Calculations on a Si dopant on a F site (SiF) in calcium difluoride (space group Fm3̄m, #225) with HSE06 (remark: the host's gap may be too narrow) yield a transition level ε(2+/3+) measured from the VBM of 5.44 eV, a transition level ε(2+/3+) measured down from the CBM of 4.01 eV, a transition level ε(+/2+) measured from the VBM of 5.82 eV, a transition level ε(+/2+) measured down from the CBM of 3.62 eV, a transition level ε(2−/−) measured from the VBM of 7.85 eV and a transition level ε(2−/−) measured down from the CBM of 1.60 eV.
Calculations on a neutral Al atom on Ga's site in clean GaN(10-10) (1.32 nm² cell) with RPBE//r²SCAN+rVV10 (remark: r2SCAN+rVV10 missed its lab check) yield a total-energy difference E_surface layer − E_6th layer of 0.42 eV, a subsurface segregation energy from layer 6 to layer 2, negative if favored of -0.06 eV, a segregation energy from the 6th to the 3rd atomic layer, negative if favorable of 0.04 eV and an energy change on moving the atom from the sixth to the fourth layer of 0.00 eV.
Calculations on an isolated pair of neutral Zn and La atoms (lowest electronic state found, relative to the separate atoms) with scalar-relativistic Hartree-Fock (remark: not checked against measurements) yield an interaction energy at a separation of 2.2 Å of 2.891 eV, an interaction energy at a separation of 2.4 Å of 1.452 eV and an interaction energy at a separation of 2.6 Å of 0.681 eV.
With r²SCAN+rVV10, we obtain for H2 adsorbed on a full inhibitor layer of 1,3-dimethylimidazol-2-ylidene (bound by IMe → C5H7N2* + ½ H2; 2.6 per nm²) on bare (110) face of molybdenum (1.54 nm² periodic slab model) a change in surface dipole moment per simulation cell upon adsorption (positive when its positive end faces outward) of -0.01 e Å, a work function change upon adsorption of 0.01 eV, a ΔE_ZPE of adsorption of 0.05 eV and a ΔS_ads (harmonic, 250 °C, 1 bar) of -72 J/(mol K).
With r²SCAN-D4//PBE0-D3(BJ), we obtain for the gas-phase reaction SiCl(OH)3 → Si(OH)3 + Cl a reaction enthalpy for bond cleavage at 298 K of 483.1 kJ/mol.
With PBEsol, we obtain for w-GaN:Sc with Sc at 50% of cation sites ((0001) layer biaxially strained by +3%, one quasi-random Ga₂₄Sc₂₄N₄₈ structure, one polar domain) (remark: not checked against measurements) an elastic constant C11 of 243 GPa, an elastic constant C12 of 141 GPa, an elastic constant C13 of 119 GPa, an elastic constant C33 of 114 GPa and an elastic constant C44 of 99 GPa.
Calculations on Rh self-diffusion along the Σ5 (001) twist grain boundary in fcc Rh with r2SCAN (remark: this method missed its lab check) yield a Rh vacancy formation energy of 1.28 eV.
With r²SCAN with semicore states, we obtain for an O atom (bonded to 2 In and 1 Ga at 1.88 to 2.19 Å) in amorphous In-Ga-Zn oxide (In:Ga:Zn = 2:2:1) (defect-free, quenched sample 6) (remark: such values missed their lab check; a learned potential made the glass) a ¹⁷O quadrupole coupling constant (C_Q) of 4.74 MHz.
With r²SCAN on r²SCAN+rVV10 geometries, we obtain for an N atom (bonded to 2 C and Hf, and to Ru of the surface; one of 3 alike) of intact adsorbed Hf(NMe2)4 on adsorbate-free Ru (0001) facet (adsorbed at a surface density of 0.99 × 10¹⁴ per cm²) an atoms-in-molecules (AIM) charge on N in the ground state of -1.21 e, a final-state Bader charge of N, including the core-hole charge of -1.19 e, an adsorbate Bader electron gain in the core-hole state (overstates charge transfer) of 0.65 and a difference between the highest and lowest initial-state N 1s shifts of like atoms of 0.07 eV.
With transition-state theory on r²SCAN+rVV10, we obtain for a single Cu atom adsorbed on monolayer MoS₂ (remark: this method missed its lab check on barriers) a single-path hopping rate in the most favorable direction at 25 °C of 1.5e+07 s⁻¹, a single-path hopping rate in the most favorable direction at 100 °C of 1.9e+08 s⁻¹, a single-path hopping rate in the most favorable direction at 250 °C of 3.4e+09 s⁻¹ and a single-path hopping rate in the most favorable direction at 400 °C of 1.7e+10 s⁻¹.
Calculations on a substitutional nitrogen impurity (N_O) in amorphous InGaZnO₄ prepared by melt quenching at 270 K/ps (oxygen site, nearest neighbors in the defect-free cell: Ga 1.84 Å, Zn 2.05 Å, In 2.14 Å, Zn 2.18 Å) with HSE06 (relaxed in HSE06) (remark: a learned potential made the glass; not checked against measurements, and a related check on crystals missed; one site in one model) yield an effective U of the defect of 0.21 eV.
Calculations on an isolated pair of neutral Ti and Y atoms (lowest electronic state found, relative to the separate atoms) with scalar-relativistic LDA (remark: not checked against measurements) yield an interaction energy at a separation of 1.2 Å of 46.90 eV, an interaction energy at a separation of 1.3 Å of 28.87 eV, an interaction energy at a separation of 1.4 Å of 17.12 eV, an interaction energy at a separation of 1.5 Å of 9.313 eV, an interaction energy at a separation of 1.6 Å of 4.287 eV and an interaction energy at a separation of 1.8 Å of -0.645 eV.